Calculated properties

GaBP2 [R3m, no. 160] | PBE0@PBE | calculated band gap: 1.88 eV
2H-AuAlO2 [P63/mmc], (10-10) surface, 7.6 Å film | PBE | electron affinity: 4.58 eV